Simulation summary

Sn substituting for Al in UPd5Al2 (I4/mmm) (12.5% Sn) was studied in PBEsol, where its length of lattice vector a equals 4.148 Å, its lattice parameter c equals 14.75 Å, its avg. dopant–NN distance (12 neighbors) equals 2.785 Å and its ΔV/V (per-atom volumes) equals 1.477 %.
The (010) surface of Cs2NH5 (Cm) (4.4 Å film) was studied in HSE06, where its ionisation energy equals 3.7 eV.
A neutral tin-on-bismuth antisite defect in PbBi2SnO6 (R-3, no. 148) (supercell of 40 atoms) was studied in r2SCAN, where its average nearest-neighbor outward relaxation at the defect site equals -0.340 Å and its greatest distance moved by any host atom equals 0.921 Å.
Within PBEsol+DMFT, MoPt3 (P4/mmm, no. 123) is found to have a largest persistent d-electron local moment in the paramagnet of 0.164 Bohr magnetons and a largest instantaneous d-shell magnetic moment of 1.776 Bohr magnetons.
Within PBEsol, the (100) surface of Co2PtPd (P4/nmm) (8.0 Å film) is found to have an average nearest-neighbor distance of 2.462 Å, a z_max − z_min of the slab's atomic positions of 6.764 Å and a shortest interatomic distance d_min of 2.293 Å.
A free-standing 2D crystal of ordered Hf0.6Ti0.4S2 was studied in r²SCAN+D3(BJ), where its ionisation energy equals 6.5 eV.
Within N12-SX, a neutral tellurium-on-germanium antisite defect (site 2 of 3) in Ge3Sb2Se2Te4 (Cm, no. 8) (supercell of 33 atoms) is found to have a theoretical highest occupied to lowest unoccupied eigenvalue gap of 0.000 eV.
A neutral Ga-on-Tl antisite in LiTl2GaF6 (P-3m1) (30-atom cell, from the pure elements) was studied in MACE-MPA-0 (machine-learned potential), where its energy of formation equals 0.5 eV.